DFT results

formula & space group & system & theory & result \\
\hline
L10 CoNi & P4/mmm & (101) surface & r2SCAN & surface energy 2.3 J/m² \\
GaBH4 & F-43m & - & r2SCAN+rVV10 & V/N 11 Å^3/atom \\
orthorhombic MgCd2TeSe2 & Cmc2_1 & (310) surface & r2SCAN+rVV10 & surface energy 0.4 J/m² \\
aragonite-type PrBO3 & - & (102) surface & r2SCAN & surface energy 0.9 J/m² \\
MnGa & Pnma & (010) surface & r2SCAN & vacuum work function 4.3 eV \\
HfTi2N3 & C2/m & - & r2SCAN & bulk modulus K 279 GPa \\
Ru3Pt & R-3m & (0001) surface & r2SCAN & non-dissociative H2O adsorption energy with the r2SCAN functional -0.26 eV \\
monoclinic NaBi7Cu7TcO8Se8 & Pm & - & r2SCAN & crystal density 8.12 g/cm^3; decomposition energy ΔE_d (compound minus competing phases) 57 meV/atom; cohesion energy 3.66 eV per atom; density of states at the Fermi level 0.11 per eV per atom \\
triclinic CaSc8SiS10 & P1 & - & r2SCAN & calculated bandgap energy 0.0 eV \\
NiRe2O6 & P42/mnm & - & r2SCAN & shear modulus G 116 GPa; Young's modulus (Y) 303 GPa \\
triclinic Na8Mg2In4SnGeTeSe4S11 & P1 & - & r2SCAN & bulk modulus K 28 GPa \\
rhombohedral KPrSe2 & R-3m & As-on-Se substitution (As_Se) & the study of a defect (r2SCAN+rVV10, against HSE06's band edges, with one trapped carrier's self-interaction removed) & ΔH_f of the defect at E_F = E_VBM + E_g/2 in its most favorable growth limit 1.03 eV \\